When Ta4P4TeSe3 (C2, monoclinic) is calculated with PBEsol (remark: doubtful: it relaxed to a cell whose proportions differ from the given one's by over 8%), the DOS near E_F (about ±0.4 eV) is 0.438 states/eV per atom, the Voigt–Reuss–Hill shear modulus is 77.14 GPa, the aggregate Young's modulus Y (VRH) is 194.4 GPa, the Γ-point frequency of the computational cell's topmost phonon branch is 363.8 cm^-1, the ΔH_mix relative to TaPSe (Immm) and TaPTe (Immm) is 17.39 meV per atom and the Poisson's ratio ν_H in the Hill approximation is 0.260.
When VAu (P4/nmm, tetragonal) (under 16 GPa pressure) is calculated with MACE-MPA-0 (machine-learned potential) (remark: doubtful: it relaxed to a cell whose proportions differ from the given one's by over 8%), the lowest zone-center optical phonon frequency (negative if imaginary) is 103.6 cm^-1.